Simulation summary

1. CuFeGe$_2$O$_6$ in No. 15: r2SCAN+U net magnetic moment 0.00 μB per atom
2. Li$_3$Cd$_3$Ga$_2$Nb$_4$O$_8$ in No. 164: DFT-r2SCAN net magnetic moment 0.00 μB per atom